DFT results

With transition-state theory on optB88-vdW//r2SCAN+rVV10 (no better than guessing on published processes), we obtain for the initial uptake of tetrakis(dimethylamido)hafnium after the inhibitor acetylacetone (enol) (100 Pa; a layer with a one-molecule gap in each cell wherever it stays) on clean W(110) versus NH$_{2}$-terminated AlN(0001) with one quarter of the top Al atoms carrying NH$_{3}$ instead (precursor partial pressure 10 Pa) (remark: r2SCAN+rVV10 missed its lab check on sticking probabilities; first steps on ideal surfaces, not a film's selectivity; this approach missed its lab check on selectivity; uptake on W(110) is rough) a log10 of the uptake rate on W(110) over that on AlN (150 °C) of 3.5, a log10 of the uptake rate on W(110) over that on AlN (250 °C) of 2.4 and a log10 of the uptake rate on W(110) over that on AlN (350 °C) of 1.6.